| Formula | Functional | Remark | Result |
|---|---|---|---|
| Ge–ZnxMg1−xS (x = 0.1875) heterointerface, coherently strained to (110)-oriented GaAs | HSE06+SOC | - | VBO (Ge − Zn0.1875Mg0.8125S) 2.991 eV; computed band gap of Ge 0.711 eV; computed band gap of Zn0.1875Mg0.8125S 4.107 eV |
| ZnS1−xSex (x = 0.875)–CdxMg1−xS (x = 0.125) heterointerface, coherently strained to (110)-oriented GaAs | HSE06+SOC | - | CBO (Cd0.125Mg0.875S − ZnS0.125Se0.875) 0.383 eV; VBO (ZnS0.125Se0.875 − Cd0.125Mg0.875S) 1.337 eV; computed band gap of ZnS0.125Se0.875 2.336 eV; computed band gap of Cd0.125Mg0.875S 4.055 eV |
| amorphous Ta2O5 on InAs | dielectric-dependent PBE0 | a learned potential made the glass; this method failed its lab check | computed insulator band gap 5.679 eV |
| rutile IrO2 (101) with a monoclinic Al2O3 (100) overlayer | r2SCAN+rVV10 | an idealized interface; this method failed its lab check | inverse interface capacitance (electronic response only) 1.4 m²/F; EOT adder in the frozen-ion approximation 0.5 angstrom |